Ca2RuP4 [P21/c] / HSE06 hybrid DFT / computed direct band gap 1.09 eV / bandgap calculated with spin–orbit coupling (SOC) 0.78 eV
orthorhombic K3 Na1 O7 P2 [C2221] / r2SCAN meta-GGA / computed direct band gap 5.34 eV